Simulation summary

At the r2SCAN+rVV10 level, Bi8CdGe7Se20 in P3m1 shows a density ρ of 6.89 g/cm³, an energy above the convex hull of competing phases of 40 meV per atom and an atomization energy per atom of 3.23 eV atom⁻¹.

At the DFT (r2SCAN) level, AgCuHgGeTe4 in I-4 shows a density ρ of 6.52 g/cm³ and an energy above the convex hull of competing phases of -1 meV per atom.

At the r2SCAN+U level, ZnCu8Sr7O16 in Cm, no. 8 shows a density ρ of 5.75 g/cm³ and an energy above the convex hull of competing phases of 64 meV per atom.

At the r2SCAN+rVV10 level, AlSc3O in Pm-3m, no. 221 shows a density ρ of 3.56 g/cm³, an energy above the convex hull of competing phases of -44 meV per atom, an atomization energy per atom of 5.44 eV atom⁻¹ and a D(EF) of 0.63 per eV per atom.

At the optB86b-vdW level, SnTe (stannous telluride) in Cmcm, no. 63 shows a density ρ of 6.47 g/cm³ and an energy above the convex hull of competing phases of 33 meV per atom. Measurements on SnTe (Fm-3m) find a density of 6.45 g/cm³ (298 K).

According to r2SCAN+rVV10, Bi2AgS3Cl in P21/m, no. 11 has a density ρ of 6.74 g/cm³, an energy above the convex hull of competing phases of -9 meV per atom and an atomization energy per atom of 3.25 eV atom⁻¹.

According to DFT (r2SCAN), Ca2Co3O8 in C2/m has a density ρ of 4.45 g/cm³, an energy above the convex hull of competing phases of -7 meV per atom and an atomization energy per atom of 5.01 eV atom⁻¹.

According to r2SCAN+U, ludwigite-type Ni2GaO5B has a density ρ of 5.53 g/cm³ and an energy above the convex hull of competing phases of -22 meV per atom.

According to DFT (r2SCAN), NiAs-type AlP in P63/mmc has a density ρ of 3.01 g/cm³, an energy above the convex hull of competing phases of 309 meV per atom, an atomization energy per atom of 3.92 eV atom⁻¹ and a D(EF) of 0.10 per eV per atom. Experimentally, AlP (F-43m) has a cohesive energy of 4.26 eV per atom (bulk 3D crystal). Experimentally, AlP (cubic, F-43m) has a density of 2.4 g/cm³ (300 K).

At the DFT (r2SCAN) level, Sr2Ti3O8 in C2/m shows a density ρ of 4.29 g/cm³, an energy above the convex hull of competing phases of 46 meV per atom and an atomization energy per atom of 6.47 eV atom⁻¹.

According to DFT (r2SCAN), Gd2AlGe6 in C2/m has a density ρ of 7.01 g/cm³, an energy above the convex hull of competing phases of 30 meV per atom, an atomization energy per atom of 4.32 eV atom⁻¹ and a D(EF) of 0.26 per eV per atom.

According to r2SCAN+U, TaMoO5 in C2/c has a density ρ of 6.98 g/cm³ and an energy above the convex hull of competing phases of 58 meV per atom.

At the DFT (r2SCAN) level, Ta11Li60AsO60 in C2/m, no. 12 shows a density ρ of 4.51 g/cm³, an energy above the convex hull of competing phases of 12 meV per atom and an atomization energy per atom of 5.16 eV atom⁻¹.

According to DFT (r2SCAN), Al5Co6Fe in P-3m1, no. 164 has a density ρ of 6.64 g/cm³, an energy above the convex hull of competing phases of 20 meV per atom, an atomization energy per atom of 4.71 eV atom⁻¹ and a D(EF) of 0.35 per eV per atom.

At the DFT (r2SCAN) level, Y6Se5S in C2/m, no. 12 shows a density ρ of 5.64 g/cm³, an energy above the convex hull of competing phases of -3 meV per atom, an atomization energy per atom of 5.42 eV atom⁻¹ and a D(EF) of 0.30 per eV per atom.

According to DFT (r2SCAN), Fe3CrZr2 in Amm2, no. 38 has a density ρ of 7.25 g/cm³, an energy above the convex hull of competing phases of 58 meV per atom, an atomization energy per atom of 4.90 eV atom⁻¹ and a D(EF) of 0.59 per eV per atom.

According to vdW-DF3-opt2, As2TeSe2 in C2/m, no. 12 has a density ρ of 5.70 g/cm³ and an energy above the convex hull of competing phases of 3 meV per atom.

According to DFT (r2SCAN), Pd4B in C2/c, no. 15 has a density ρ of 10.66 g/cm³, an energy above the convex hull of competing phases of -4 meV per atom, an atomization energy per atom of 4.76 eV atom⁻¹ and a D(EF) of 0.28 per eV per atom.

According to r2SCAN+D4, Sb2Te2S in R-3m, no. 166 has a density ρ of 5.84 g/cm³ and an energy above the convex hull of competing phases of 6 meV per atom.

At the r2SCAN+U level, FeGeSbO6 in P-31c shows a density ρ of 6.09 g/cm³ and an energy above the convex hull of competing phases of 72 meV per atom.

According to DFT (r2SCAN), Sc5MgCo4 in P4/mmm has a density ρ of 4.68 g/cm³, an energy above the convex hull of competing phases of 3 meV per atom, an atomization energy per atom of 4.33 eV atom⁻¹ and a D(EF) of 0.37 per eV per atom.

At the DFT (r2SCAN) level, PbEr2C in P63/mmc, no. 194 shows a density ρ of 10.44 g/cm³, an energy above the convex hull of competing phases of -34 meV per atom and a D(EF) of 0.41 per eV per atom.

At the DFT (r2SCAN) level, Ga4CuNi in I4/mcm, no. 140 shows a density ρ of 7.62 g/cm³, an energy above the convex hull of competing phases of 72 meV per atom, an atomization energy per atom of 3.48 eV atom⁻¹ and a D(EF) of 0.43 per eV per atom.

At the DFT (r2SCAN) level, SrAu11Tl in C2/m shows a density ρ of 15.52 g/cm³, an energy above the convex hull of competing phases of 64 meV per atom, an atomization energy per atom of 3.34 eV atom⁻¹ and a D(EF) of 0.25 per eV per atom.